Formula & System & Method & Remark & Quadrupole coupling C_Q of ¹⁷O [MHz] & Field-gradient asymmetry η \\
\hline
InGaZnO$_4$ quenched into the amorphous state at 270 K ps⁻¹ & O atom (bonded to 2 In and 2 Ga; to 1 In and 2 Ga without the defect; 2.88 Å from the defect) at an O vacancy (charge 0; the missing O was bonded to 2 In and 1 Ga; nearest metals In at 1.0 Å, In at 2.2 Å, Ga at 2.9 Å, Ga at 3.4 Å and Zn at 3.7 Å) & r2SCAN & such values missed their lab check; a learned potential made the glass; the structure isn't a minimum in HSE06 & 1.98 & 0.80 \\